Relaxed structures from a DFT study of the reaction B(CH3)3(g) → B(CH3)2* + CH3* (dissociative adsorption) at two neighbouring top atoms (bare C and bare C) on otherwise H-covered 4H-SiC(000-1)

They can include metastable forms and reference structures, such as a clean host or a free molecule. Learned potentials proposed many of the starting structures, and made any amorphous part.

A slab (BC51H31Si48), relaxed in r2SCAN+rVV10 with the first 36 atoms held:
131
Lattice="10.6518 0 0 -5.3259 9.2247 0 0 0 25" pbc="T T F"
H 3.551 0 6
H 8.877 0 6
H 0.888 1.538 6
H 6.213 1.538 6
H -1.775 3.075 6
H 3.551 3.075 6
H 0.888 4.612 6
H 6.213 4.612 6
H -1.775 6.15 6
H 3.551 6.15 6
H -4.438 7.687 6
H 0.888 7.687 6
Si 3.551 0 7.49
Si 8.877 0 7.49
Si 0.888 1.538 7.49
Si 6.213 1.538 7.49
Si -1.775 3.075 7.49
Si 3.551 3.075 7.49
Si 0.888 4.612 7.49
Si 6.213 4.612 7.49
Si -1.775 6.15 7.49
Si 3.551 6.15 7.49
Si -4.438 7.687 7.49
Si 0.888 7.687 7.49
C 0 0 8.117
C 5.326 0 8.117
C 2.663 1.538 8.117
C 7.989 1.538 8.117
C 0 3.075 8.117
C 5.326 3.075 8.117
C -2.663 4.612 8.117
C 2.663 4.612 8.117
C 0 6.15 8.117
C 5.326 6.15 8.117
C -2.663 7.687 8.117
C 2.663 7.687 8.117
Si 0.001 0.002 10.006
Si 5.326 0 10.007
Si 2.663 1.539 10.009
Si 7.987 1.537 10.007
Si 0 3.075 10.007
Si 5.324 3.075 10.009
Si 2.664 4.611 10.009
Si 7.987 4.613 10.007
Si 0.001 6.148 10.006
Si 5.326 6.15 10.007
Si -2.662 7.689 10.007
Si 2.664 7.686 10.007
C 3.552 0.003 10.644
C 8.877 -0.001 10.638
C 0.889 1.539 10.644
C 6.211 1.538 10.645
C 3.55 3.074 10.649
C 8.875 3.074 10.638
C 0.889 4.61 10.643
C 6.211 4.612 10.645
C 3.553 6.147 10.644
C -1.775 6.151 10.637
C -4.438 7.689 10.638
C 0.888 7.686 10.637
Si 3.552 0.004 12.529
Si 0.89 1.54 12.529
Si 6.211 1.539 12.531
Si 3.548 3.074 12.537
Si 8.875 3.074 12.519
Si 0.89 4.61 12.528
Si 6.211 4.61 12.53
Si 3.552 6.146 12.529
Si -1.775 6.152 12.517
Si -4.438 7.688 12.518
Si 0.888 7.687 12.518
Si 3.552 9.224 12.519
C 9.763 1.537 13.148
C -0.891 4.613 13.142
C -3.549 6.153 13.142
C 1.776 6.152 13.148
C -0.887 7.69 13.15
C 1.777 9.222 13.144
C 4.434 1.542 13.178
C 1.778 3.075 13.175
C 7.103 3.075 13.154
C 4.435 4.605 13.176
C 4.44 7.686 13.15
C -3.548 9.223 13.15
Si -0.887 1.535 15.036
Si 7.108 3.074 15.044
Si -0.89 4.617 15.027
Si -3.547 6.155 15.027
Si 1.774 6.153 15.034
Si -0.887 7.694 15.038
Si 4.441 7.685 15.039
Si -3.545 9.223 15.035
Si 1.78 9.22 15.029
Si 4.44 1.547 15.079
Si 1.78 3.078 15.079
Si 4.442 4.599 15.076
C 0.884 1.527 15.636
C 6.227 1.528 15.633
C -1.768 3.076 15.635
C 0.877 4.626 15.624
C 6.227 4.622 15.629
C 3.55 6.148 15.642
C -1.775 6.153 15.629
C -4.436 7.686 15.634
C 0.89 7.689 15.634
C 3.552 9.222 15.633
C 3.549 0.001 15.692
C 3.541 3.074 15.781
H 8.872 0 16.734
H 0.856 1.487 16.732
H 6.268 1.491 16.727
H -1.762 3.081 16.737
H 0.843 4.671 16.717
H 6.26 4.667 16.724
H -1.775 6.132 16.729
H 3.537 6.17 16.744
H 0.903 7.683 16.734
H 6.207 7.678 16.734
C -1.794 9.192 17.235
B 3.579 3.149 17.355
H -2.262 8.281 17.622
H 4.54 0.015 17.662
H 2.967 0.806 17.659
H 5.858 3.067 17.794
H 1.332 3.065 17.923
C 4.883 3.119 18.265
C 2.309 3.372 18.291
H 2.244 4.455 18.472
H 4.87 4.003 18.916
H 4.798 2.271 18.955
H 2.463 2.925 19.277

A slab (BC51H31Si48), relaxed in r2SCAN+rVV10 with the first 36 atoms held:
131
Lattice="10.6518 0 0 -5.3259 9.2247 0 0 0 25" pbc="T T F"
H 3.551 0 6
H 8.877 0 6
H 0.888 1.538 6
H 6.213 1.538 6
H -1.775 3.075 6
H 3.551 3.075 6
H 0.888 4.612 6
H 6.213 4.612 6
H -1.775 6.15 6
H 3.551 6.15 6
H -4.438 7.687 6
H 0.888 7.687 6
Si 3.551 0 7.49
Si 8.877 0 7.49
Si 0.888 1.538 7.49
Si 6.213 1.538 7.49
Si -1.775 3.075 7.49
Si 3.551 3.075 7.49
Si 0.888 4.612 7.49
Si 6.213 4.612 7.49
Si -1.775 6.15 7.49
Si 3.551 6.15 7.49
Si -4.438 7.687 7.49
Si 0.888 7.687 7.49
C 0 0 8.117
C 5.326 0 8.117
C 2.663 1.538 8.117
C 7.989 1.538 8.117
C 0 3.075 8.117
C 5.326 3.075 8.117
C -2.663 4.612 8.117
C 2.663 4.612 8.117
C 0 6.15 8.117
C 5.326 6.15 8.117
C -2.663 7.687 8.117
C 2.663 7.687 8.117
Si 0.001 0.002 10.007
Si 5.326 0 10.007
Si 2.664 1.538 10.009
Si 7.987 1.537 10.006
Si 0 3.075 10.007
Si 5.325 3.075 10.009
Si 2.664 4.611 10.009
Si 7.987 4.613 10.007
Si 0 6.148 10.007
Si 5.326 6.15 10.007
Si -2.662 7.689 10.006
Si 2.664 7.686 10.007
C 3.551 0.002 10.643
C 8.877 0.001 10.637
C 0.889 1.54 10.645
C 6.212 1.537 10.643
C 3.551 3.075 10.648
C 8.875 3.074 10.637
C 0.889 4.61 10.644
C 6.21 4.613 10.645
C -1.777 6.15 10.637
C 3.552 6.147 10.645
C -4.438 7.688 10.638
C 0.888 7.686 10.638
Si 3.551 0.003 12.528
Si 8.878 0.001 12.518
Si 0.89 1.54 12.53
Si 6.211 1.538 12.527
Si 3.551 3.072 12.535
Si 8.875 3.075 12.517
Si 0.89 4.611 12.529
Si 6.21 4.612 12.53
Si 3.55 6.147 12.53
Si -1.777 6.151 12.517
Si -4.438 7.688 12.519
Si 0.888 7.687 12.518
C 1.773 0 13.15
C 7.102 3.077 13.149
C -0.891 4.612 13.14
C -0.887 7.686 13.147
C 4.44 7.689 13.145
C 1.777 9.222 13.143
C -0.888 1.539 13.151
C 4.437 1.539 13.172
C 1.782 3.075 13.177
C 4.433 4.605 13.178
C 1.775 6.152 13.153
C 7.099 6.151 13.15
Si 1.774 0 15.037
Si 7.106 -0.001 15.029
Si -0.886 1.541 15.042
Si 7.104 3.076 15.036
Si -0.894 4.614 15.023
Si 1.771 6.157 15.042
Si 7.098 6.152 15.04
Si -0.89 7.686 15.035
Si 4.44 7.691 15.03
Si 4.439 1.542 15.074
Si 1.784 3.087 15.079
Si 4.426 4.608 15.079
C 8.879 0.001 15.632
C 0.89 1.539 15.645
C 6.23 1.535 15.623
C -1.774 3.079 15.635
C 0.871 4.623 15.625
C 6.213 4.612 15.642
C -1.778 6.149 15.632
C 3.55 6.163 15.635
C -4.44 7.689 15.635
C 0.885 7.694 15.636
C -1.782 9.216 15.632
C 3.556 3.063 15.779
H 0.879 1.515 16.746
H 6.284 1.526 16.716
H -1.772 3.088 16.736
H 0.811 4.642 16.718
H 6.234 4.62 16.742
H -1.771 6.142 16.733
H 3.568 6.21 16.731
H 0.886 7.698 16.737
H 6.207 7.69 16.736
H -1.811 9.18 16.729
H 3.548 9.22 16.733
B 3.555 3.076 17.356
H 4.701 1.148 17.841
H 2.433 5.037 17.853
C 4.349 2.067 18.307
H 6.338 2.986 18.296
C 2.692 4.062 18.253
H 1.74 3.537 18.426
C 5.544 2.745 19.006
H 3.645 1.758 19.092
H 3.127 4.194 19.248
H 5.254 3.678 19.494
H 5.977 2.095 19.77

A slab (BC51H31Si48, net moment 1 μB), relaxed in r2SCAN+rVV10 with the first 36 atoms held:
131
Lattice="10.6518 0 0 -5.3259 9.2247 0 0 0 25" pbc="T T F"
H 3.551 0 6
H 8.877 0 6
H 0.888 1.538 6
H 6.213 1.538 6
H -1.775 3.075 6
H 3.551 3.075 6
H 0.888 4.612 6
H 6.213 4.612 6
H -1.775 6.15 6
H 3.551 6.15 6
H -4.438 7.687 6
H 0.888 7.687 6
Si 3.551 0 7.49
Si 8.877 0 7.49
Si 0.888 1.538 7.49
Si 6.213 1.538 7.49
Si -1.775 3.075 7.49
Si 3.551 3.075 7.49
Si 0.888 4.612 7.49
Si 6.213 4.612 7.49
Si -1.775 6.15 7.49
Si 3.551 6.15 7.49
Si -4.438 7.687 7.49
Si 0.888 7.687 7.49
C 0 0 8.117
C 5.326 0 8.117
C 2.663 1.538 8.117
C 7.989 1.538 8.117
C 0 3.075 8.117
C 5.326 3.075 8.117
C -2.663 4.612 8.117
C 2.663 4.612 8.117
C 0 6.15 8.117
C 5.326 6.15 8.117
C -2.663 7.687 8.117
C 2.663 7.687 8.117
Si 0.002 0.001 10.006
Si 5.324 0 10.008
Si 2.664 1.538 10.011
Si 7.986 1.537 10.006
Si 0 3.074 10.007
Si 5.323 3.074 10.011
Si 2.662 4.609 10.01
Si 7.985 4.612 10.007
Si 0 6.146 10.008
Si 5.324 6.147 10.007
Si -2.661 7.689 10.009
Si 2.663 7.683 10.006
C 8.877 0.001 10.633
C 0.89 1.542 10.645
C 6.212 1.539 10.645
C -1.776 3.078 10.637
C 0.889 4.61 10.647
C 6.21 4.614 10.647
C 3.552 6.147 10.646
C -1.775 6.15 10.642
C -4.436 7.688 10.636
C 0.888 7.686 10.636
C 3.553 0.003 10.65
C 3.551 3.076 10.652
Si 3.552 0.003 12.545
Si 0.889 1.542 12.534
Si 6.206 1.536 12.535
Si 3.547 3.072 12.547
Si 8.871 3.074 12.519
Si 0.891 4.601 12.537
Si 6.202 4.607 12.537
Si -1.778 6.143 12.526
Si 3.55 6.137 12.536
Si 0.887 7.678 12.518
Si 6.212 7.682 12.517
Si 3.548 9.22 12.511
C 9.757 1.54 13.138
C 4.441 7.69 13.14
C -3.558 9.222 13.144
C 1.778 9.218 13.138
C 4.439 1.548 13.183
C 1.782 3.077 13.19
C 7.104 3.079 13.152
C -0.888 4.611 13.157
C 4.436 4.608 13.19
C 1.773 6.149 13.153
C -3.552 6.151 13.157
C -0.883 7.68 13.151
Si 1.765 0.011 15.047
Si 7.106 0.005 15.025
Si -0.888 1.549 15.025
Si 7.107 3.084 15.045
Si 1.781 6.156 15.047
Si 4.444 7.696 15.028
Si 4.438 1.6 15.134
Si 1.823 3.083 15.124
Si -0.878 4.618 15.052
Si 4.42 4.59 15.119
Si -3.552 6.156 15.051
Si -0.877 7.691 15.058
C 3.55 0.011 15.495
C 8.88 0.003 15.622
C 0.869 1.533 15.615
C 6.243 1.533 15.614
C -1.771 3.078 15.638
C -1.776 6.151 15.647
C 3.551 6.172 15.617
C 0.895 7.693 15.642
C 6.211 7.689 15.641
C 0.887 4.621 15.652
C 6.219 4.614 15.652
C 3.553 3.08 15.848
H 8.878 0.002 16.723
H 0.826 1.485 16.706
H 6.299 1.518 16.705
H 8.882 3.062 16.738
H -1.778 6.146 16.747
H 3.538 6.223 16.709
H 0.907 7.701 16.742
H 6.198 7.692 16.741
H 0.882 4.639 16.751
H 6.238 4.606 16.75
B 3.578 3.074 17.651
H 2.345 1.146 17.968
H 5.879 2.903 18.045
H 2.535 5.133 18.056
H 5.037 1.345 18.158
H 1.347 2.614 18.163
H 4.303 5.214 18.187
C 2.349 2.191 18.303
C 4.929 2.426 18.315
C 3.429 4.566 18.335
H 2.517 2.168 19.384
H 4.834 2.554 19.399
H 3.361 4.406 19.416
